Computed values

1. Si-terminated C54 TiSi2(010) with one adsorbed N atom per cell, cut with its top layer 0.72 Å above the next (Ti) layer, 163 Å² surface cell, with a the shortest axis and c the longest: r²SCAN (remark: the bare face reconstructs in this cell) average Si–N bond length between deposited atoms and the substrate 1.74 angstrom, average Ti–N bond length between deposited atoms and the substrate 1.97 angstrom